Computed values

rhombohedral KTbS2 (space group #166), Tb-site Sr, 1 out of 7 / HSE06 / theoretical energy gap between occupied and unoccupied states 0.000 eV / net spin magnetisation per cell 35 μ_B / maximum spin magnetic moment on a single atom 5.901 μ_B
monoclinic MgFe2O4 (space group #10), Fe-site Ti, 1 out of 8 / HSE06 / theoretical energy gap between occupied and unoccupied states 1.580 eV / net spin magnetisation per cell 4 μ_B / maximum spin magnetic moment on a single atom 3.895 μ_B
orthorhombic Y2BiSbO8 (space group #65), neutral O vacancy (next to 1 Sb and 2 Y), periodic cell with 24 atoms / HSEsol / theoretical energy gap between occupied and unoccupied states 1.050 eV
tetragonal Rb2MgCdF6 (space group #123), F-site O (next to 2 Cd), 1 out of 18 / r2SCANh / theoretical energy gap between occupied and unoccupied states 2.740 eV / net spin magnetisation per cell 1 μ_B / maximum spin magnetic moment on a single atom 0.889 μ_B